Calculated properties

cubic copper (Cu) (Fm-3m), O_i center, most stable site, O next to 6 Cu by r2SCAN meta-GGA -> nearest O–Cu separation 1.97 angstrom, distance from O to the nearest ideal Cu lattice site 1.79 angstrom